First-principles data

formula, space group, functional, bulk modulus [GPa]
Li7Ag2As3, Cc, r²SCAN+rVV10, 53
BaLa2Cu2O7, No. 139, r2SCAN meta-GGA, 152